Simulation summary

* a single W adatom on one layer of pseudomorphic Ir on Rh(111): GGA-PBEsol (remark: not checked against measurements; the added element's arrangement is assumed) Ea for hopping along the fast-diffusion direction 0.600 eV
* individual B atom on the (110) surface of Cu: RPBE (remark: the same calculation in r2SCAN+rVV10 missed its lab check on barriers; the adatom is metastable, as it's lower once it enters or rearranges the surface) Ea for hopping along the fast-diffusion direction 0.214 eV
* a single Mn adatom on bare wurtzite ZnO(10-10): GGA-PBEsol (remark: the same calculation in r2SCAN+rVV10 missed its lab check on barriers; the adatom is metastable, as it's lower once it enters or rearranges the surface) Ea for hopping along the fast-diffusion direction 0.316 eV, surface migration energy by the hopping mechanism, second easiest direction 1.529 eV
* individual Pd adatom on the (2×1) reconstruction of Si(100) with all dimer atoms singly Cl-terminated: r²SCAN+rVV10 (remark: this method missed its lab check on barriers; the adatom is metastable, as it's lower once it enters or rearranges the surface; it may sink or react before it hops) Ea for hopping along the fast-diffusion direction 0.142 eV, surface migration energy by the hopping mechanism, second easiest direction 0.803 eV
* a single Mo adatom on Co(0001) with a quarter monolayer of I: r²SCAN+rVV10 (remark: not checked against measurements; the adatom is metastable, as it's lower once it enters or rearranges the surface; it may sink or react before it hops; it has partly or wholly broken a bond of the surface; functionals disagree on its spin; the added element's arrangement is assumed) Ea for hopping along the fast-diffusion direction 0.361 eV
* single Cu adatom on the Al_0.75Ni_0.25 top layer of Al(111): RPBE (remark: not checked against measurements; the adatom is only metastable, as it can enter the surface; the search for paths was incomplete; a lower route may have been missed; a lower site may have been missed; the adatom is metastable, as it's lower once it enters or rearranges the surface; the clean slab's structure differs between functionals; the added element's arrangement is assumed) Ea for hopping along the fast-diffusion direction 1.550 eV, surface migration energy by the hopping mechanism, second easiest direction 1.550 eV
* individual Ni atom on the (100) surface of Ag: r²SCAN+rVV10 (remark: this method missed its lab check on barriers) Ea for hopping along the fast-diffusion direction 0.743 eV, Ea (exchange mechanism, adatom with surface atom) 0.483 eV
* lone Au adatom on TiN(111) with F filling all the sites that the next N layer would occupy: RPBE (remark: the same calculation in r2SCAN+rVV10 missed its lab check on barriers; the search for paths was incomplete; the adatom is metastable, as it's lower once it enters or rearranges the surface; an idealized termination) Ea for hopping along the fast-diffusion direction 0.001 eV
* single Co adatom on the Ru_0.75Pd_0.25 top layer of Ru(0001): GGA-PBEsol (remark: not checked against measurements; the added element's arrangement is assumed) Ea for hopping along the fast-diffusion direction 0.884 eV
* a single S adatom on bare RuAl(110): rev-vdW-DF2 (remark: the same calculation in r2SCAN+rVV10 missed its lab check on barriers) Ea for hopping along the fast-diffusion direction 0.703 eV
* V on 1L 1T-SnS₂ (one adsorbed atom): rev-vdW-DF2 (remark: the same calculation in r2SCAN+rVV10 missed its lab check on barriers) Ea for hopping along the fast-diffusion direction 1.470 eV
* a single Pb adatom on bare TaC(100): rev-vdW-DF2 (remark: the same calculation in r2SCAN+rVV10 missed its lab check on barriers) Ea for hopping along the fast-diffusion direction 0.472 eV